compound & method & Hf–I bond distance (reacting bond, first reactant) [Å] & MBO of the reacting Hf–I bond in reactant 1 & Hirshfeld atomic charge on hafnium in reactant 1 [e] & Si–Si distance of the second reactant's reacting bond [Å] & bond order (Mayer) of the second reactant's Si-Si bond involved in the reaction & net atomic charge of the reacting Si in reactant 2 by Hirshfeld partitioning [e] \\
\hline
reaction HfI$_{4}$(g) + Si$_{2}$Cl$_{6}$(g) → Hf(SiCl$_{3}$)I$_{3}$(g) + SiCl$_{3}$I(g) & ωB97X-D3(BJ) & 2.64 & 1.26 & 0.39 & 2.31 & 0.90 & 0.24 \\